{"formula": "tetragonal SrGe3", "sg": "I4/mmm", "xc": "r2SCAN meta-GGA", "magnetic moment [μB per atom]": 0.0}
{"formula": "orthorhombic Lu2MnPd2", "sg": "Immm", "xc": "r2SCAN meta-GGA", "magnetic moment [μB per atom]": 0.0}
{"formula": "hexagonal NaPt2Cu3", "sg": "P6/mmm", "xc": "r2SCAN meta-GGA", "magnetic moment [μB per atom]": 0.0}
{"formula": "triclinic Co3Fe2O5(OH)5", "sg": "P1", "xc": "r2SCAN+rVV10", "magnetic moment [μB per atom]": 0.0}
{"formula": "orthorhombic Ni3Bi2S2", "sg": "Pmma", "xc": "r2SCAN meta-GGA", "magnetic moment [μB per atom]": 0.0}
{"formula": "hexagonal KLiBe2As2", "sg": "P63/mmc", "xc": "r2SCAN meta-GGA", "magnetic moment [μB per atom]": 0.0}
{"formula": "monoclinic CaPt(CN)2", "sg": "C2/m", "xc": "r2SCAN meta-GGA", "magnetic moment [μB per atom]": 0.0}
{"formula": "orthorhombic perovskite NaSbO3", "xc": "r2SCAN meta-GGA", "magnetic moment [μB per atom]": 0.0}
{"formula": "monoclinic K2SiO3", "sg": "C2/m", "xc": "r2SCAN+rVV10", "magnetic moment [μB per atom]": 0.0}
{"formula": "orthorhombic VClF2", "sg": "Ima2", "xc": "r2SCAN+U", "magnetic moment [μB per atom]": 0.0}
{"formula": "tetragonal LaBe2C2", "sg": "P4/mbm", "xc": "r2SCAN meta-GGA", "magnetic moment [μB per atom]": 0.0}
{"formula": "monoclinic LaRuSi2", "sg": "P21/m", "xc": "r2SCAN meta-GGA", "magnetic moment [μB per atom]": 0.0}
{"formula": "triclinic CsPSO6", "sg": "P1", "xc": "r2SCAN+rVV10", "magnetic moment [μB per atom]": 0.0}
{"formula": "orthorhombic Na2TeO4", "sg": "Pbcn", "xc": "r2SCAN meta-GGA", "magnetic moment [μB per atom]": 0.0}
{"formula": "Ba4BiBr5", "sg": "P2/m", "xc": "r2SCAN+rVV10", "magnetic moment [μB per atom]": 0.0}
{"formula": "monoclinic GePN3", "sg": "Cc", "xc": "r2SCAN+rVV10", "magnetic moment [μB per atom]": 0.0}
{"formula": "C10S4Cl4", "sg": "P-1", "xc": "r2SCAN+D4", "magnetic moment [μB per atom]": 0.0}
{"formula": "tetragonal LaSbSe", "sg": "P4/nmm", "xc": "GGA-PBE", "magnetic moment [μB per atom]": 0.0}
{"formula": "tetragonal NaPdPS4", "sg": "I4/mcm", "xc": "r2SCAN+rVV10", "magnetic moment [μB per atom]": 0.0}
{"formula": "chalcopyrite-type ZnSiP2", "xc": "r2SCANh", "magnetic moment [μB per atom]": 0.0}
{"formula": "tetragonal Mg4Co2TiO8", "sg": "I4/mmm", "xc": "r2SCAN+U", "magnetic moment [μB per atom]": 0.0}
{"formula": "orthorhombic CsCuUTe3", "sg": "Cmcm", "xc": "r2SCAN+rVV10", "magnetic moment [μB per atom]": 0.0}
{"formula": "orthorhombic NdCrO3", "sg": "Pnma", "xc": "r2SCAN meta-GGA", "remark": "4f moments left out", "magnetic moment [μB per atom]": 0.0}
{"formula": "rock-salt LiCl", "sg": "Fm-3m", "xc": "GGA-PBE", "magnetic moment [μB per atom]": 0.0}
{"formula": "tetragonal CaNi2Si3", "sg": "I-4m2", "xc": "r2SCAN meta-GGA", "magnetic moment [μB per atom]": 0.0}
{"formula": "tetragonal Sc2Ni2GeTe", "sg": "P-4m2", "xc": "GGA-PBE", "magnetic moment [μB per atom]": 0.0}
{"formula": "KCuH4", "sg": "I4/mcm", "xc": "r2SCAN meta-GGA", "magnetic moment [μB per atom]": 0.0}
{"formula": "monoclinic Na2Pb2O5", "sg": "C2/m", "xc": "r2SCAN meta-GGA", "magnetic moment [μB per atom]": 0.0}
{"formula": "orthorhombic RbSCN", "sg": "Pbcm", "xc": "r2SCAN meta-GGA", "magnetic moment [μB per atom]": 0.0}
{"formula": "cubic Rb2LiLuF6", "sg": "Fm-3m", "xc": "GGA-PBE", "magnetic moment [μB per atom]": 0.0}
{"formula": "BaSrRu2O6", "sg": "P63/mmc", "xc": "r2SCAN meta-GGA", "magnetic moment [μB per atom]": 0.0}
{"formula": "tetragonal ZnGeAs2", "sg": "P-4m2", "xc": "r2SCAN meta-GGA", "magnetic moment [μB per atom]": 0.0}